First-principles data

CdPH [Ama2] by r2SCAN+SOC -> valence spin splitting 0.00 meV, valence spin splitting coefficient α 0.09 eV Å, conduction spin splitting 0.00 meV